Calculated properties

formula; space group; case; method; remark; result
C20H14F4O4; P-1; at 2 GPa; MN15-L; -; theoretical smallest direct gap 2.720 eV
Cu2GeSSe2; No. 36; +3.38% shear strain between [100] and [010]; HSE06; -; "theoretical smallest direct gap 1.132 eV; energy relative to the unstrained cell 2.158 meV/atom; shear stress 0.988 GPa"
Ni3Au3Sn2; Pm; -0.8% biaxial strain in the (001) plane; PET-OMat-S (machine-learned potential); -; volume 16 Å³/atom
YNi3Si2; P6/mmm; -; AM05; -; density of states within about 0.2 eV of the Fermi level 0.737 states/eV per atom
CrMoS4Cl; No. 129; -; r²SCAN+rVV10; -; net moment 0.0 μB/atom
Ge13SiC2; Cm; -3% uniaxial strain along [001], other dimensions held; HISS; -; "energy relative to the unstrained cell 10.54 meV/atom; uniaxial stress, positive in tension -6.177 GPa"
Mo3Cr5; P4/mmm; -; r2SCAN; -; energy of formation 0.3 eV/atom
KSnH; P21/m; -; r2SCAN; -; lowest optical phonon at the zone centre (negative if imaginary) 74.72 cm⁻¹
CdHg3Se2Te2; Cmm2; -; PBEsol; -; volume 32 Å³/atom
Bi2YS4I; C2/m; -; PET-MAD-S 1.6 (machine-learned potential); doubtful: it relaxed to a cell whose proportions differ from the given one's by over 8%; bulk modulus 28 GPa
Cs5AuO2Te; No. 123; +1.5% uniaxial strain along [001]; HSE06; -; mean transverse strain -0.460 %
Ta2Nb9; No. 12; -; PET-OMAD-S (machine-learned potential); -; energy of formation 0.0 eV/atom